Relaxed structures from a DFT study of these cases:
- an N dangling bond (backed by two Si) with Se in place of the N near the interface of Si3N4 on the polar faces of GaN
- an N dangling bond (backed by two Si) near the interface of Si3N4 on the polar faces of GaN

They can include metastable forms and reference structures, such as a clean host or a free molecule. Learned potentials proposed many of the starting structures, and made any amorphous part.

A periodic cell (Ga75H20N145SeSi50, charge +1, net moment 1 μB), relaxed in r2SCAN:
291
Lattice="11.4786 0 0 -0.4415 11.4701 0 -0.2932 -0.2245 23.9293" pbc="T T T"
H 7.253 10.311 0.027
N 10.161 1.245 0.451
N 0.026 6.654 0.561
N 9.182 4.42 0.694
N 1.692 0.446 0.84
N 6.996 1.975 0.801
N 6.139 4.992 0.781
N 2.17 8.866 0.838
N 10.542 9.651 0.788
N 4.311 11.09 0.809
N 3.846 2.731 0.878
N 0.756 3.589 0.871
N 3.057 5.785 0.865
N 8.306 7.369 0.934
N 5.266 8.084 0.9
N 7.422 10.414 1.016
Ga 8.737 2.513 1.267
Ga 9.235 10.983 1.328
Ga 0.408 1.689 1.372
Ga 5.703 3.181 1.432
Ga 10.942 4.895 1.442
Ga 4.75 6.269 1.426
Ga 1.786 7.04 1.377
Ga 10.132 7.861 1.365
Ga 0.846 10.196 1.391
Ga 6.539 0.284 1.465
Ga 3.376 0.909 1.474
Ga 2.584 4.103 1.492
Ga 7.849 5.577 1.476
Ga 3.918 9.337 1.51
Ga 6.998 8.624 1.566
N 0.359 1.747 3.343
N 8.798 2.512 3.276
N 10.107 7.856 3.319
N 9.222 10.945 3.302
N 6.537 0.203 3.411
N 3.476 0.952 3.417
N 5.659 3.266 3.383
N 2.571 4.01 3.425
N 10.965 4.842 3.355
N 7.876 5.557 3.39
N 4.815 6.321 3.391
N 1.694 7.095 3.358
N 3.911 9.366 3.423
N 0.818 10.13 3.362
N 7.003 8.618 3.467
Ga 1.683 0.455 3.996
Ga 10.094 1.243 3.995
Ga 7.016 2.001 3.972
Ga 3.903 2.739 4.037
Ga 0.802 3.516 4.006
Ga 9.21 4.274 3.993
Ga 6.104 5.037 4.029
Ga 3.026 5.814 3.996
Ga -0.051 6.611 4.025
Ga 8.353 7.343 4.024
Ga 2.122 8.867 4.027
Ga 10.534 9.654 3.98
Ga 7.459 10.431 4.012
Ga 5.231 8.086 4.064
Ga 4.347 11.16 4.062
N 7.009 1.987 5.938
N 9.215 4.276 5.939
N 10.531 9.647 5.936
N 1.689 0.457 5.964
N 10.095 1.224 5.955
N 3.903 2.743 5.984
N 0.81 3.511 5.958
N 6.116 5.034 5.968
N 3.023 5.806 5.955
N -0.065 6.584 5.968
N 8.345 7.344 5.961
N 5.229 8.093 5.995
N 2.131 8.874 5.973
N 7.456 10.413 5.961
N 4.344 11.158 6.003
Ga 6.562 0.207 6.598
Ga 3.447 0.965 6.62
Ga 0.381 1.732 6.622
Ga 8.766 2.493 6.584
Ga 5.674 3.244 6.593
Ga 2.578 4.023 6.602
Ga 10.981 4.789 6.592
Ga 7.885 5.554 6.566
Ga 4.785 6.299 6.604
Ga 1.713 7.084 6.596
Ga 10.104 7.878 6.601
Ga 7.005 8.622 6.576
Ga 3.897 9.368 6.61
Ga 0.811 10.15 6.619
Ga 9.219 10.911 6.604
N 8.762 2.493 8.534
N 5.666 3.234 8.544
N 10.993 4.785 8.543
N 7.88 5.561 8.502
N 1.719 7.079 8.537
N 10.11 7.898 8.549
N 6.998 8.617 8.518
N 3.895 9.348 8.549
N 6.55 0.188 8.559
N 3.446 0.961 8.576
N 0.391 1.724 8.593
N 2.578 4.013 8.56
N 4.788 6.282 8.55
N 0.82 10.142 8.589
N 9.219 10.904 8.562
Ga 9.206 4.296 9.121
Ga -0.054 6.595 9.134
Ga 8.336 7.348 9.118
Ga 5.236 8.075 9.137
Ga 10.089 1.222 9.182
Ga 6.997 1.976 9.171
Ga 3.897 2.744 9.21
Ga 0.834 3.509 9.235
Ga 6.129 5.014 9.152
Ga 3.015 5.792 9.198
Ga 2.137 8.849 9.21
Ga 7.45 10.387 9.169
Ga 4.318 11.133 9.164
Ga 1.706 0.437 9.272
Ga 10.548 9.671 9.27
N 9.198 4.331 11.046
N 8.346 7.365 11.035
N 10.065 1.233 11.121
N 6.998 1.955 11.14
N 6.142 4.977 11.108
N 3.007 5.785 11.149
N -0.061 6.623 11.056
N 5.248 8.031 11.077
N 7.441 10.374 11.135
N 4.279 11.081 11.103
N 3.896 2.744 11.172
N 0.828 3.519 11.235
N 2.151 8.812 11.166
N 1.714 0.417 11.257
N 10.557 9.727 11.303
Ga 10.958 4.856 11.642
Ga 6.492 0.141 11.661
Ga 8.778 2.554 11.678
Ga 5.671 3.209 11.746
Ga 7.874 5.611 11.706
Ga 4.797 6.237 11.705
Ga 10.092 7.886 11.723
Ga 7 8.575 11.693
Ga 3.934 9.269 11.734
Ga 3.488 0.947 11.845
Ga 0.349 1.703 11.836
Ga 1.674 7.033 11.805
Ga 9.136 10.986 11.838
Ga 2.601 4.036 11.917
Ga 0.93 10.085 11.969
H 3.72 1.09 13.433
H 0.181 1.536 13.376
N 6.166 -0.005 13.494
N 8.952 2.934 13.535
N 10.783 5.182 13.581
N 8.075 5.756 13.628
N 5.004 6.074 13.613
N 9.997 7.805 13.626
N 6.98 8.266 13.588
N 1.403 7.072 13.737
N 4.057 8.652 13.737
N 2.946 4.226 13.808
N 9.053 -0.029 13.9
N 5.591 3.115 13.869
N 1.556 9.751 13.912
H -0.023 4.519 13.989
H 6.556 3.404 14.078
Si 9.144 4.553 14.074
Si 8.398 7.399 14.137
H 4.251 9.589 14.124
Si 5.495 7.587 14.19
Si -0.224 6.812 14.256
H 0.411 2.666 14.424
Si 4.544 4.621 14.359
H 9.348 10.942 14.449
Si 5.713 1.332 14.507
Si 2.384 8.284 14.463
Si 6.997 11.133 14.581
Si 8.863 1.687 14.678
N 0.527 3.373 15.158
Si 0.83 10.497 15.185
N 7.3 1.341 15.271
Si 2.138 3.901 15.266
N 1.512 0.72 15.366
N 10.62 10.63 15.649
N 9.187 4.305 15.746
N 4.732 0.447 15.765
N 8.461 7.83 15.848
Si 3.096 1.064 15.947
N 10.096 1.814 15.903
N 3.258 2.697 15.906
N 5.694 7.624 15.906
N 6.607 10.15 15.904
N -0.399 6.768 16.01
N 4.669 4.766 16.102
Si -0.093 0.786 16.204
Si 10.595 3.446 16.181
N 2.81 7.99 16.158
H 9.014 5.096 16.352
N 1.936 5.238 16.401
Si 7.039 8.562 16.434
N 1.208 9.875 16.793
Si 9.79 7.556 16.887
Si 4.373 7.913 16.892
Si 5.29 10.85 16.869
Si 4.459 3.286 17
H 6.347 2.026 17.065
Si 3.43 5.39 17.202
Si 0.485 5.746 17.154
Si -0.399 10.162 17.257
N 4.222 9.59 17.472
N 11.068 4.199 17.619
Si 2.483 9.139 17.573
N 5.61 2.296 17.724
H 6.802 6.036 17.844
N 10.254 8.908 17.923
N -0.079 0.317 17.973
Se 2.606 0.688 18.119
N 9.389 6.42 18.092
N 4.063 6.684 18.106
N 7.074 8.765 18.148
N 6.836 0.108 18.157
N 3.443 3.986 18.22
H 8.784 2.118 18.607
N 0.595 6.755 18.585
Si 7.918 5.98 18.801
Si 7.367 10.358 18.868
N 9.666 2.2 19.107
Si 2.626 2.817 19.082
Si 10.059 3.89 19.058
Si 5.92 1.252 19.159
N 8.347 4.41 19.335
N 2.107 8.861 19.33
Si 10.387 0.693 19.433
Si 10.556 6.521 19.373
N 8.988 10.693 19.46
Si 10.1 9.297 19.623
Si 6.505 8.127 19.721
Si 4.271 6.28 19.838
Si 1.595 7.279 19.941
N 4.968 -0.045 19.989
N 1.238 3.045 20.041
N 10.909 4.992 20.085
N 3.77 2.312 20.206
N 5.416 4.896 20.168
N 2.551 5.869 20.284
N 7.496 6.858 20.251
N 9.891 7.782 20.314
N 4.895 7.929 20.273
N 6.646 9.763 20.316
N 6.385 2.47 20.359
Si 7.117 4.031 20.446
N -0.03 9.911 20.543
Si 1.718 10.063 20.613
N 2.135 0.317 20.721
Si 1.085 4.69 20.662
Si 4.899 3.372 20.789
Si 4.783 9.722 20.831
Si 3.78 0.74 20.897
H -0.401 10.694 21.098
N 10.975 0.938 21.16
Si 1.11 1.601 21.157
Si 8.692 7.38 21.476
H 0.133 8.238 21.506
N 0.692 7.388 21.563
N 3.156 9.878 21.693
Si 7.268 10.107 21.922
N 8.356 0.301 22.151
N 7.368 4.297 22.178
N 8.215 8.763 22.315
N 4.53 3.648 22.442
N 0.757 4.862 22.358
N 9.54 6.044 22.373
N 5.541 10.148 22.413
H 7.554 0.828 22.519
N 4.129 0.958 22.543
Si 9.792 1.271 22.529
N 10.13 3.048 22.534
N 1.684 2.343 22.595
H 5.516 6.126 22.57
Si -0.176 6.27 22.681
Si 8.973 4.407 22.851
Si 5.801 4.732 22.968
Si 4.072 10.826 23.001
Si 3.443 2.425 23.096
Si 0.379 3.384 23.088
H 1.939 8.638 23.746
H 10.174 9.409 23.697
H 5.007 7.911 23.81
H 7.961 7.288 23.852

A periodic cell (Ga75H20N145SeSi50, charge +2), relaxed in r2SCAN:
291
Lattice="11.4786 0 0 -0.4415 11.4701 0 -0.2932 -0.2245 23.9293" pbc="T T T"
H 7.273 10.275 0.022
N 10.148 1.248 0.446
N 0.011 6.666 0.585
N 9.176 4.423 0.701
N 1.676 0.443 0.844
N 6.983 1.978 0.796
N 6.124 4.993 0.781
N 2.158 8.867 0.836
N 10.527 9.651 0.792
N 4.285 11.109 0.771
N 3.831 2.725 0.858
N 0.747 3.583 0.869
N 3.046 5.785 0.874
N 8.292 7.368 0.943
N 5.253 8.089 0.898
N 7.409 10.41 1.012
Ga 8.726 2.512 1.258
Ga 9.222 10.984 1.322
Ga 6.521 0.281 1.437
Ga 0.394 1.688 1.369
Ga 5.686 3.18 1.421
Ga 10.937 4.894 1.445
Ga 4.74 6.273 1.425
Ga 1.778 7.042 1.383
Ga 10.116 7.863 1.375
Ga 0.832 10.192 1.391
Ga 3.359 0.911 1.467
Ga 2.575 4.098 1.486
Ga 7.836 5.574 1.478
Ga 3.908 9.351 1.489
Ga 6.985 8.623 1.567
N 0.352 1.741 3.346
N 8.791 2.507 3.273
N 10.098 7.85 3.329
N 9.215 10.94 3.3
N 6.527 0.196 3.397
N 3.469 0.947 3.416
N 5.649 3.26 3.381
N 2.567 4.002 3.424
N 10.961 4.836 3.359
N 7.869 5.55 3.394
N 4.809 6.316 3.393
N 1.689 7.09 3.365
N 3.906 9.366 3.412
N 0.811 10.124 3.367
N 6.995 8.612 3.47
Ga 1.677 0.449 3.99
Ga 10.086 1.237 3.987
Ga 7.008 1.993 3.955
Ga 3.897 2.732 4.034
Ga 0.798 3.51 4.001
Ga 9.205 4.268 3.987
Ga 6.096 5.03 4.025
Ga 3.021 5.807 3.99
Ga -0.056 6.606 4.025
Ga 8.344 7.336 4.023
Ga 2.119 8.862 4.021
Ga 10.526 9.649 3.976
Ga 7.451 10.427 4.001
Ga 5.223 8.082 4.057
Ga 4.341 11.156 4.055
N 7.008 1.976 5.933
N 9.215 4.266 5.939
N 10.529 9.635 5.936
N 1.69 0.445 5.973
N 10.093 1.213 5.953
N 3.901 2.729 5.994
N 0.81 3.501 5.96
N 6.113 5.023 5.97
N 3.023 5.792 5.958
N -0.064 6.573 5.973
N 8.342 7.333 5.964
N 5.226 8.081 5.995
N 2.132 8.86 5.974
N 7.455 10.402 5.957
N 4.343 11.148 6.009
Ga 6.566 0.196 6.584
Ga 3.448 0.951 6.619
Ga 0.376 1.723 6.608
Ga 8.766 2.482 6.572
Ga 5.676 3.234 6.582
Ga 2.575 4.013 6.596
Ga 10.98 4.778 6.587
Ga 7.884 5.542 6.559
Ga 4.782 6.286 6.601
Ga 1.714 7.069 6.594
Ga 10.102 7.865 6.595
Ga 7.004 8.611 6.569
Ga 3.896 9.353 6.602
Ga 0.808 10.132 6.605
Ga 9.218 10.899 6.595
N 8.769 2.479 8.527
N 5.673 3.22 8.547
N 11 4.769 8.546
N 7.884 5.544 8.501
N 1.727 7.057 8.544
N 10.114 7.879 8.549
N 7.001 8.601 8.518
N 6.563 0.172 8.558
N 3.452 0.94 8.613
N 0.388 1.714 8.591
N 2.582 3.996 8.57
N 4.787 6.262 8.558
N 3.9 9.326 8.552
N 0.821 10.114 8.585
N 9.226 10.887 8.559
Ga 9.211 4.281 9.114
Ga 6.138 5.003 9.148
Ga -0.05 6.579 9.131
Ga 8.341 7.33 9.111
Ga 5.244 8.051 9.133
Ga 4.349 11.098 9.134
Ga 1.675 0.411 9.229
Ga 10.086 1.204 9.175
Ga 7.011 1.963 9.157
Ga 3.91 2.746 9.183
Ga 0.835 3.496 9.235
Ga 3.018 5.773 9.211
Ga 2.141 8.827 9.207
Ga 7.464 10.365 9.165
Ga 10.547 9.648 9.265
N 9.207 4.314 11.042
N 8.354 7.344 11.031
N 10.074 1.21 11.116
N 7.02 1.943 11.126
N 6.15 4.958 11.113
N -0.051 6.607 11.055
N 5.255 8.003 11.078
N 7.459 10.353 11.137
N 4.315 11.043 11.121
N 3.917 2.718 11.212
N 0.84 3.502 11.246
N 3.014 5.74 11.182
N 2.161 8.784 11.168
N 1.691 0.383 11.262
N 10.569 9.703 11.302
Ga 3.475 0.903 11.533
Ga 10.961 4.845 11.643
Ga 6.54 0.136 11.661
Ga 8.801 2.538 11.679
Ga 5.716 3.192 11.742
Ga 7.889 5.594 11.708
Ga 4.807 6.212 11.711
Ga 10.097 7.864 11.723
Ga 7.011 8.552 11.689
Ga 3.938 9.22 11.744
Ga 0.335 1.7 11.847
Ga 1.677 7.005 11.813
Ga 9.159 10.963 11.847
Ga 2.597 4.003 11.959
Ga 0.928 10.034 11.984
H 0.168 1.576 13.382
N 6.262 0.076 13.497
N 8.996 2.916 13.536
N 10.782 5.181 13.577
N 8.078 5.734 13.635
N 4.989 6.047 13.631
N 10.003 7.794 13.626
N 6.985 8.239 13.581
N 4.07 8.623 13.736
H 3.634 1.366 13.751
N 1.423 7.018 13.751
N 9.133 -0.052 13.905
N 5.682 3.123 13.891
N 3.007 4.061 13.895
N 1.571 9.696 13.908
H -0.02 4.525 13.988
H 6.638 3.472 14.062
Si 9.16 4.539 14.082
Si 8.406 7.383 14.142
H 4.261 9.55 14.144
Si 5.506 7.566 14.194
Si -0.221 6.801 14.265
H 0.425 2.724 14.431
Si 4.591 4.581 14.371
Si 2.395 8.248 14.47
H 9.44 10.934 14.471
Si 5.921 1.392 14.553
Si 7.079 11.123 14.592
Si 8.986 1.668 14.685
N 1.609 0.693 15.154
Si 3.267 1.119 15.211
N 0.53 3.441 15.157
Si 0.87 10.495 15.172
N 7.444 1.333 15.333
Si 2.114 3.955 15.339
N 10.682 10.679 15.647
N 4.83 0.535 15.732
N 9.195 4.296 15.756
N 8.465 7.827 15.847
N 10.199 1.829 15.911
N 5.695 7.626 15.903
N 6.625 10.15 15.895
N -0.391 6.777 16.018
N 4.645 4.673 16.097
N 3.079 2.58 16.195
Si 10.614 3.47 16.214
N 2.811 8.016 16.168
Si 0.028 0.83 16.27
H 8.992 5.084 16.358
N 1.954 5.277 16.444
Si 7.046 8.563 16.439
N 1.249 9.993 16.819
Si 9.79 7.565 16.898
Si 4.386 7.969 16.892
Si 5.326 10.899 16.866
H 6.397 2.094 17.106
Si 4.468 3.292 17.122
Si 3.473 5.452 17.202
Si 0.48 5.779 17.19
Si -0.392 10.176 17.26
N 4.231 9.652 17.429
Se 2.1 1.556 17.579
N 11.076 4.236 17.646
Si 2.498 9.203 17.561
N 5.638 2.304 17.758
H 6.803 6.036 17.844
N 10.267 8.911 17.918
N -0.161 0.255 18.004
N 6.869 0.126 18.15
N 9.383 6.435 18.102
N 4.113 6.736 18.097
N 7.065 8.768 18.148
N 3.522 4.132 18.283
H 8.826 2.148 18.553
N 0.585 6.781 18.61
Si 7.911 5.992 18.811
Si 7.37 10.359 18.872
N 9.679 2.217 19.107
Si 10.059 3.914 19.09
Si 5.943 1.248 19.176
Si 2.615 3.041 19.16
N 8.345 4.423 19.346
N 2.103 8.899 19.293
Si 10.362 0.683 19.428
Si 10.539 6.554 19.394
N 8.963 10.683 19.503
Si 10.093 9.317 19.625
Si 6.489 8.142 19.73
Si 4.28 6.301 19.849
N 4.956 -0.029 19.929
Si 1.594 7.326 19.95
N 3.792 2.348 20.12
N 1.239 3.162 20.116
N 10.884 5.035 20.119
N 5.43 4.909 20.19
N 2.554 5.922 20.298
N 7.482 6.874 20.255
N 9.868 7.812 20.326
N 4.877 7.952 20.276
N 6.618 9.781 20.307
N 2.111 0.403 20.418
N 6.4 2.472 20.378
Si 7.122 4.042 20.462
Si 1.696 10.128 20.524
N -0.034 9.918 20.561
Si 1.055 4.776 20.72
Si 3.745 0.768 20.783
Si 4.914 3.372 20.791
Si 4.758 9.766 20.797
N 10.974 0.953 21.147
Si 1.1 1.633 21.102
H -0.407 10.702 21.113
Si 8.668 7.404 21.489
H 0.13 8.266 21.517
N 0.678 7.406 21.573
N 3.102 9.949 21.628
Si 7.232 10.131 21.916
N 8.339 0.318 22.146
N 7.36 4.311 22.191
N 8.167 8.78 22.323
N 4.512 3.649 22.434
N 0.741 4.893 22.407
N 9.521 6.071 22.393
N 5.495 10.181 22.386
H 7.544 0.855 22.516
N 4.043 0.968 22.457
Si 9.782 1.282 22.519
N 10.117 3.061 22.529
N 1.657 2.322 22.579
H 5.494 6.136 22.579
Si -0.199 6.298 22.71
Si 8.963 4.423 22.86
Si 5.783 4.74 22.967
Si 4.022 10.86 22.954
Si 3.413 2.427 23.073
Si 0.361 3.383 23.084
H 1.913 8.633 23.743
H 10.163 9.406 23.7
H 5.003 7.91 23.808
H 7.949 7.283 23.861

A periodic cell (Ga75H20N145SeSi50, charge +2), relaxed in r2SCAN:
291
Lattice="11.4786 0 0 -0.4415 11.4701 0 -0.2932 -0.2245 23.9293" pbc="T T T"
H 7.284 10.341 0.014
N 10.094 1.295 0.571
N 0.016 6.696 0.575
N 9.161 4.481 0.72
N 6.982 2.014 0.815
N 6.121 5.018 0.77
N 2.154 8.896 0.846
N 10.525 9.694 0.811
N 4.301 11.115 0.79
N 1.67 0.482 0.852
N 3.852 2.756 0.887
N 0.754 3.628 0.917
N 3.045 5.809 0.874
N 8.293 7.407 0.937
N 5.253 8.111 0.897
N 7.416 10.454 1.008
Ga 8.683 2.582 1.349
Ga 0.421 1.733 1.437
Ga 4.738 6.295 1.432
Ga 1.779 7.067 1.397
Ga 10.121 7.894 1.382
Ga 0.836 10.226 1.412
Ga 9.217 10.992 1.403
Ga 6.526 0.319 1.467
Ga 3.366 0.934 1.48
Ga 5.69 3.214 1.454
Ga 2.594 4.129 1.524
Ga 10.927 4.935 1.472
Ga 7.818 5.621 1.496
Ga 3.905 9.364 1.509
Ga 6.982 8.658 1.565
N 8.781 2.539 3.321
N 10.097 7.874 3.331
N 9.21 10.962 3.344
N 6.527 0.219 3.412
N 3.467 0.966 3.421
N 0.349 1.766 3.381
N 5.649 3.284 3.401
N 2.567 4.024 3.446
N 10.953 4.86 3.379
N 7.861 5.579 3.404
N 4.807 6.335 3.394
N 1.686 7.109 3.371
N 3.902 9.383 3.422
N 0.809 10.148 3.377
N 6.993 8.639 3.464
Ga 1.68 0.466 4.022
Ga 10.082 1.264 4.031
Ga 6.997 2.014 4
Ga 0.796 3.538 4.034
Ga 9.197 4.303 4.023
Ga 6.091 5.053 4.049
Ga 3.021 5.83 4.013
Ga -0.06 6.629 4.043
Ga 8.341 7.363 4.037
Ga 2.115 8.881 4.039
Ga 10.53 9.665 4.007
Ga 7.44 10.445 4.035
Ga 3.896 2.75 4.057
Ga 5.223 8.1 4.067
Ga 4.338 11.173 4.071
N 1.684 0.458 5.982
N 10.088 1.228 5.98
N 7 1.986 5.957
N 3.897 2.741 5.999
N 0.804 3.512 5.979
N 9.207 4.279 5.961
N 6.109 5.034 5.983
N 3.019 5.804 5.966
N -0.072 6.584 5.981
N 8.339 7.347 5.97
N 5.224 8.092 5.996
N 2.125 8.874 5.983
N 10.528 9.648 5.955
N 7.447 10.413 5.975
N 4.338 11.16 6.009
Ga 6.553 0.205 6.615
Ga 3.443 0.963 6.638
Ga 0.377 1.73 6.643
Ga 8.756 2.494 6.605
Ga 5.667 3.244 6.612
Ga 2.574 4.022 6.617
Ga 10.974 4.79 6.609
Ga 7.877 5.557 6.583
Ga 4.779 6.299 6.616
Ga 1.708 7.081 6.604
Ga 10.098 7.876 6.616
Ga 6.998 8.62 6.588
Ga 3.895 9.366 6.613
Ga 0.808 10.149 6.638
Ga 9.212 10.909 6.619
N 7.879 5.546 8.516
N 1.715 7.055 8.54
N 6.997 8.598 8.525
N 3.899 9.331 8.548
N 6.546 0.171 8.572
N 3.444 0.947 8.593
N 0.388 1.705 8.613
N 8.755 2.478 8.551
N 5.663 3.22 8.56
N 2.575 3.994 8.573
N 10.989 4.768 8.557
N 4.785 6.265 8.559
N 10.11 7.881 8.562
N 0.822 10.13 8.608
N 9.216 10.887 8.57
Ga 9.202 4.279 9.134
Ga -0.056 6.575 9.143
Ga 8.336 7.331 9.13
Ga 5.237 8.056 9.144
Ga 10.081 1.202 9.191
Ga 6.99 1.958 9.188
Ga 3.896 2.73 9.224
Ga 0.829 3.492 9.244
Ga 6.129 4.999 9.165
Ga 3.014 5.771 9.206
Ga 2.143 8.823 9.201
Ga 7.448 10.366 9.176
Ga 4.315 11.112 9.168
Ga 1.707 0.424 9.292
Ga 10.544 9.654 9.278
N 8.354 7.334 11.046
N 10.059 1.198 11.128
N 9.199 4.299 11.059
N 6.149 4.951 11.118
N -0.061 6.583 11.066
N 5.253 7.996 11.08
N 2.165 8.758 11.142
N 7.443 10.337 11.134
N 4.273 11.044 11.105
N 6.989 1.922 11.157
N 3.897 2.721 11.189
N 0.821 3.484 11.247
N 3.01 5.74 11.158
N 1.725 0.396 11.306
N 10.56 9.698 11.305
Ga 10.954 4.821 11.65
Ga 6.494 0.097 11.66
Ga 8.77 2.521 11.686
Ga 7.88 5.581 11.718
Ga 4.798 6.202 11.708
Ga 10.101 7.856 11.725
Ga 7.002 8.54 11.699
Ga 3.937 9.227 11.739
Ga 3.516 0.923 11.841
Ga 0.334 1.672 11.835
Ga 5.676 3.19 11.768
Ga 1.677 6.99 11.798
Ga 2.589 3.998 11.925
Ga 0.944 10.027 11.936
Ga 9.129 10.952 11.853
H 3.977 1.131 13.444
H 0.063 1.562 13.382
N 6.139 -0.113 13.48
N 8.94 2.893 13.542
N 10.814 5.098 13.628
N 8.109 5.714 13.639
N 4.979 6.012 13.621
N 10.029 7.739 13.624
N 6.994 8.198 13.589
N 1.428 6.964 13.737
N 4.089 8.573 13.734
N 2.884 4.137 13.838
N 1.623 9.617 13.803
N 9.027 -0.072 13.882
N 5.567 3.096 13.873
H 0.04 4.454 13.967
H 6.522 3.387 14.118
Si 9.148 4.492 14.095
Si 8.425 7.357 14.137
H 4.268 9.513 14.117
Si 5.514 7.516 14.194
Si -0.198 6.753 14.266
Si 5.641 1.261 14.437
H 0.305 2.697 14.377
Si 4.498 4.567 14.363
Si 2.42 8.181 14.429
H 9.364 10.937 14.429
Si 6.977 11.091 14.563
Si 8.813 1.632 14.667
N 1.742 0.654 15.021
Si 0.937 10.456 15.019
N 7.239 1.3 15.219
N 0.525 3.059 15.323
Si 2.122 3.785 15.315
N 10.733 10.74 15.412
N 4.742 0.381 15.784
Si 0.14 0.988 15.792
N 9.163 4.271 15.776
N 8.487 7.832 15.835
Si 3.144 0.994 15.892
N 10.026 1.712 15.901
N 5.719 7.57 15.915
N 6.612 10.116 15.898
N 3.26 2.633 15.967
N -0.403 6.739 16.018
N 4.601 4.751 16.105
N 2.822 7.899 16.142
Si 10.49 3.335 16.262
N 1.851 5.144 16.404
H 9.037 5.095 16.351
Si 7.053 8.538 16.413
N 1.255 9.857 16.654
Si 9.827 7.619 16.871
Si 4.384 7.868 16.882
Si 5.295 10.809 16.854
H 6.301 2.021 17.035
Si 4.425 3.291 17.036
Si -0.338 10.333 17.044
Si 3.357 5.387 17.187
Si 0.421 5.69 17.171
N 4.222 9.546 17.441
N 0.408 0.581 17.538
Si 2.479 9.109 17.507
N 5.582 2.287 17.718
N 10.997 4.116 17.681
N 10.29 9.088 17.8
H 6.827 6.036 17.866
Se 2.197 0.694 18.037
N 6.822 0.096 18.135
N 9.414 6.489 18.096
N 4.035 6.658 18.104
N 7.109 8.761 18.132
N 3.381 3.996 18.236
H 9.441 1.816 18.407
N 0.598 6.754 18.57
Si 7.957 5.999 18.808
Si 7.375 10.36 18.817
Si 5.893 1.251 19.125
Si 2.537 2.829 19.088
Si 10.063 3.856 19.173
N 9.749 2.115 19.338
N 2.103 8.878 19.286
N 8.369 4.422 19.362
Si 10.57 6.561 19.383
Si 10.155 9.398 19.516
N 8.993 10.745 19.457
Si 6.513 8.133 19.695
Si 4.268 6.278 19.824
N 4.928 -0.051 19.937
Si 1.601 7.304 19.922
N 3.786 2.284 20.091
N 1.226 3.072 20.141
N 5.423 4.887 20.143
N 10.919 5.032 20.118
N 4.904 7.939 20.245
Si 9.712 0.743 20.349
N 2.551 5.895 20.3
N 7.522 6.891 20.257
N 9.909 7.885 20.254
N 6.635 9.788 20.274
N 6.392 2.454 20.361
Si 7.108 4.042 20.445
N -0.001 9.986 20.463
Si 1.728 10.101 20.566
Si 4.882 3.361 20.747
Si 1.1 4.736 20.706
N 2.119 0.355 20.758
Si 4.761 9.754 20.775
Si 3.771 0.756 20.871
H -0.371 10.707 21.087
Si 1.1 1.617 21.247
Si 8.731 7.457 21.439
N 10.982 0.922 21.535
N 0.684 7.437 21.546
H 0.119 8.281 21.465
H 7.657 1.141 21.723
N 3.164 9.902 21.664
N 8.511 0.563 21.794
Si 7.208 10.069 21.877
N 7.373 4.318 22.178
N 8.233 8.834 22.305
N 4.519 3.66 22.403
N 0.78 4.936 22.396
N 9.544 6.128 22.369
N 5.546 10.207 22.38
N 4.137 0.992 22.516
H 5.503 6.136 22.546
N 1.707 2.397 22.647
N 10.156 3.162 22.61
Si -0.17 6.334 22.696
Si 9.842 1.438 22.796
Si 8.961 4.498 22.881
Si 5.788 4.744 22.955
Si 4.063 10.863 22.983
Si 3.455 2.452 23.107
Si 0.426 3.467 23.14
H 10.157 9.465 23.721
H 4.988 7.921 23.806
H 1.915 8.664 23.754
H 7.955 7.294 23.853
